Simulation summary

Compound	Space group	Functional	Result
Sr2Ag3Zn5	Ibam	DFT (r2SCAN)	real part of the dielectric function at 633 nm -17; imaginary part of the dielectric constant at a wavelength of 633 nm 12
Al2MoF9	P-3m1	r2SCAN+U	Bader volume averaged over Al sites 3.0 Å3; Bader volume averaged over Mo sites 12.9 Å3; Bader volume averaged over F sites 14.6 Å3
HfNiAl2	Cmcm	DFT (r2SCAN)	electronic density of states N(E_F) with SO coupling 0.34 per eV per atom; spin-orbit-corrected cohesive energy E_coh 5.07 eV/atom
La3Mg3Ir2Pd	P-62m	DFT (r2SCAN)	g(E_F) 0.59 per eV per atom
Co2Fe3V(PO4)6	P1	r2SCAN+U	Bader volume averaged over Co sites 10.6 Å3; Bader volume averaged over Fe sites 7.4 Å3; Bader volume averaged over V sites 6.3 Å3; Bader volume averaged over P sites 2.8 Å3; Bader volume averaged over O sites 15.0 Å3
K3Mn2Br8	R-3m	r2SCAN+U+rVV10	magnetic moment per atom 0.69 μB per atom
Cs3Li2PbF9	P-3m1	DFT (r2SCAN)	m_h (∥ ab) 3.6 mₑ
Ca2ZnAl2	Immm	DFT (r2SCAN)	imaginary part of the dielectric constant due to interband transitions at 0.5 eV 20; imaginary part of the dielectric constant due to interband transitions at 0.75 eV 24; imaginary part of the dielectric constant due to interband transitions at 1 eV 34; imaginary part of the dielectric constant due to interband transitions at 1.25 eV 40; imaginary part of the dielectric constant due to interband transitions at 1.5 eV 21; imaginary part of the dielectric constant due to interband transitions at 2 eV 15
Mg5InGa6	Immm	DFT (r2SCAN)	shear modulus 20.5 GPa; Young's modulus (Y) 54.6 GPa; Poisson's ratio σ 0.33; volumetric mass density 4.77 g/cm³; bulk modulus 53.8 GPa; universal anisotropic index 0.36
Na2MnGeO4	Pc	r2SCAN+U	second-order elastic constant C11 98.8 GPa; second-order elastic constant C12 46.1 GPa; second-order elastic constant C13 58.9 GPa; second-order elastic constant C22 109 GPa; second-order elastic constant C23 70.3 GPa; second-order elastic constant C33 108 GPa
K3PmTb2Se6	C2/m	r2SCAN+rVV10 shifted to the HSE06 gap	long-wavelength refractive index 2.29; high-frequency dielectric constant ε_∞ 5.23; RI at 589 nm 2.44; Δn(λ → ∞) 0.132; optical anisotropy Δn (589 nm) 0.183; reciprocal dispersive power 11
Hg3BeSe4	I-42m	r2SCAN+rVV10	second-order elastic constant C11 75.4 GPa; second-order elastic constant C12 51.4 GPa; second-order elastic constant C13 51.5 GPa; second-order elastic constant C33 73.4 GPa; second-order elastic constant C44 24.2 GPa; second-order elastic constant C66 28.3 GPa
Hf4NbIn3	P4/mmm	DFT (r2SCAN)	imaginary part of the dielectric constant due to interband transitions at 3 eV 18; imaginary part of the dielectric constant due to interband transitions at 5 eV 9.7
MgZr5Rh6	Immm	DFT (r2SCAN)	g(E_F) 0.69 per eV per atom
CaAgGa6	P4/mmm	DFT (r2SCAN)	imaginary part of the dielectric constant due to interband transitions at 0.5 eV 68; imaginary part of the dielectric constant due to interband transitions at 0.75 eV 41; imaginary part of the dielectric constant due to interband transitions at 1 eV 34; imaginary part of the dielectric constant due to interband transitions at 1.25 eV 29; imaginary part of the dielectric constant due to interband transitions at 1.5 eV 24; imaginary part of the dielectric constant due to interband transitions at 2 eV 22
SrNbRuAs2	I-4m2	DFT (r2SCAN)	resistivity–mean free path product along the worst axis 127 ×10⁻¹⁶ Ω m²
NH4VO(PO4)·H2O	P2_1	r2SCAN+U+rVV10	saturation magnetization 0.086 T
Nb6WIn	Pm-3	DFT (r2SCAN)	formation energy from the elements -0.05 eV/atom
TeSe2O6	R3	r2SCAN shifted to the HSE06 gap+SOC	computed absorption onset energy minus bandgap 0.04 eV; direct-transition absorption onset at α = 10 × 10⁴ cm⁻¹ 2.81 eV; direct optical absorption coefficient α at λ = 589 nm 2.0 per μm; ideal solar conversion efficiency of a 0.5 micron thick PV cell without phonon-assisted absorption 21.2 %
CsAgIrF6	C2	DFT (r2SCAN)	V_zz at the Cs nucleus -5.55 ×10²¹ V/m²; (V_xx − V_yy)/V_zz at the Cs site 0.45; absolute value of the nuclear quadrupole coupling constant of cesium 0.460 MHz; highest nuclear quadrupole resonance frequency of cesium 0.097 MHz; V_zz at the Ag nucleus 6.31 ×10²¹ V/m²; (V_xx − V_yy)/V_zz at the Ag site 0.60
MgRhIn5	P4/mmm	DFT (r2SCAN)	resistivity–mean free path product along the worst axis 13.2 ×10⁻¹⁶ Ω m²
CsGdCoO3	Cmcm	hybrid DFT (HSE06)	magnitude of the largest Gd magnetic moment within atomic spheres 6.87 μ_B; magnitude of the largest Co magnetic moment within atomic spheres 2.43 μ_B; magnitude of the largest O magnetic moment within atomic spheres 0.13 μ_B
La3Zn2Ga	Cmmm	DFT (r2SCAN)	second-order elastic constant C11 91.2 GPa; second-order elastic constant C12 22.2 GPa; second-order elastic constant C13 39.1 GPa; second-order elastic constant C22 88.1 GPa; second-order elastic constant C23 36.5 GPa; second-order elastic constant C33 67.6 GPa
PtTeCl2	P2_1/m	r2SCAN+rVV10	effective electron mass in the b direction 0.29 mₑ; electron mass 13° off the [10−1] direction 0.49 mₑ; electron mass 10° off the [101] direction 1.8 mₑ